First-principles data

- SiOₓ glass (x = 1.75, simulated as Si40O70), reaction Si-Si + NH3 → Si-NH2 + H-Si of one molecule with one Si-Si bond, representative site, bond length 2.35 Å, first shell of attacked Si: 3 O + 1 Si, first shell of leaving Si: 3 O + 1 Si at 102°, 103°, 132° to the bond: r2SCAN+rVV10 (remark: the glass is a bond-switching model; other bonds change too) zero-point correction to ETS, with the free gas and the empty glass as reference -0.03 eV, ZPVE contribution to the reaction energy ΔEr (w.r.t. the gas-phase reactant and guest-free glass) 0.12 eV